Calculated properties

Formula  Space group  Functional  Result
Ag<sub>2</sub>SrBS<sub>4</sub>  I-42m, tetragonal  DFT (r2SCAN)  Ag 4d partial density of states at the Fermi level per eV per Ag atom 0.35; Sr 4d partial density of states at the Fermi level per eV per Sr atom 0.061; B 2p partial density of states at the Fermi level per eV per B atom 0.039; S 3p partial density of states at the Fermi level per eV per S atom 0.52
Al<sub>4</sub>Ga<sub>3</sub>Zn<sub>2</sub>  C2/m, monoclinic  DFT (r2SCAN)  heat of formation 0.1 eV/atom
TiY<sub>3</sub>Rb<sub>3</sub>S<sub>8</sub>  R-3m, rhombohedral  r2SCAN+rVV10 shifted to the HSE06 gap  calculated absorption edge offset above E<sub>g</sub> 0.11 eV; absorption threshold for vertical transitions at α = 10 μm⁻¹ 2.71 eV; absorption coefficient at 589 nm from direct transitions 0.00 per μm; theoretical maximum power conversion efficiency of a 0.5 μm thick solar cell from direct absorption 14.8 %
Cs3CdMn2Cl9  P-3m1  r2SCAN+U+rVV10  calculated band gap E<sub>g</sub> 3.4 eV
Pd<sub>14</sub>TiZr  P4/mmm, tetragonal  DFT (r2SCAN)  optical reflectivity R at 450 nm 59 %; optical reflectivity R at 550 nm 62 %; optical reflectivity R at 633 nm 62 %; optical reflectivity R at 650 nm 62 %
ScNi2B2  C2/c  DFT (r2SCAN)  bare conduction-electron plasma energy E<sub>p</sub> 3.37 eV; lowest principal unscreened plasma frequency 2.73 eV; energy of the lowest-lying plasmon 9.82 eV; solar absorptance α<sub>s</sub> (opaque) 46 %; daylight transmittance of a 10 nm film 29 %; hyperbolic bandwidth 0.00 eV
Ni<sub>2</sub>TiMg<sub>3</sub>  Fd-3m, cubic  DFT (r2SCAN)  rigidity modulus 53.3 GPa; elastic modulus 133 GPa; Poisson's ratio ν 0.24; ρ<sub>calc</sub> 4.09 g cm⁻³; inverse volume compressibility 86.4 GPa; universal elastic anisotropy index 0.06
Mn<sub>3</sub>YCs<sub>2</sub>Cl<sub>12</sub>  R-3m, rhombohedral  hybrid DFT (HSE06)  calculated band gap in one spin channel 5.50 eV